Within DFT-LDA, In<sub>4</sub>NAs<sub>3</sub> (space group Pmm2, #25) (under biaxial strain of -1% in the (010) plane) is found to have a maximum distance from As to its first-shell neighbors of 2.652 Å and an ε<sub>zz</sub> (z normal to the (010) plane) of 0.756 %.